DFT results

With DFT-PBEsol, we obtain for a neutral In vacancy in Ir7In [Fm-3m] (32-atom cell, In-rich) (remark: doubtful) an E_form of 1.33 eV.

With r2SCAN+SOC, we obtain for the neutral antimony vacancy (VSb) (site 4 of 4) in ordered Ga0.25Al0.75Sb [No. 9] (relative to the pure elements, supercell of 32 atoms) (remark: doubtful: it includes the strain energy of another functional's geometry) an E_form of 3.78 eV.